## Ga4PAsSb2 (Cm)
PBEsol results
formation energy from the elements: -0.18 eV/atom

## MnPdNi2 (I-4m2)
MACE-MPA-0 (machine-learned potential) results
remark: not the ground state
V/N: 12.8 Å³ per atom

## ordered GaSe0.5S0.5, atomically thin sheet, bilayer, one layer rotated by 180°, S directly above Ga
LDA results
bilayer E_bind per unit area: 0.140 J m⁻²

## ordered Hg0.5Zn0.5S (R3m, no. 160)
LDA results
formation energy from the elements: -0.56 eV/atom

## AgCu2Sn (Pmm2)
LDA results
DOS within ~0.4 eV of EF: 0.268 states/eV per atom

## PdCu3N (Pm-3m, no. 221)
PBE results
V/N: 11.8 Å³ per atom

## Pb3SnTe4 (R3m, no. 160)
LDA results
remark: doubtful: it includes the strain energy of another functional's geometry
formation energy from the elements: -0.36 eV/atom

## ordered In0.5Ga0.5Te, atomically thin sheet, bilayer, one layer rotated by 180°, Te directly above In
PBE+D3(BJ) results
remark: doubtful
ionization energy: 5.06 eV

## tantalum disulfide (TaS2), atomically thin sheet
rSCAN results
DOS within ~0.2 eV of EF: 0.725 states/eV per atom

## ordered In0.5Ga0.5Se, atomically thin sheet, parallel-stacked bilayer, Se on top of In
PBE+D3(BJ) results
lattice parameter along the a axis: 3.894 angstrom
mean distance to the closest neighbouring atom: 2.573 angstrom
thickness excluding van der Waals radii: 13.28 angstrom
center-to-center interlayer distance: 8.153 angstrom

## In2GaAlSb2As2 (P1), 2 + 2 superlattice
PBE results
formation energy from the elements: -0.19 eV/atom

## Mg2Cd2SeTe3 (Pmm2, no. 25)
GLLB-SC results
conduction-band effective mass: 0.16 m_0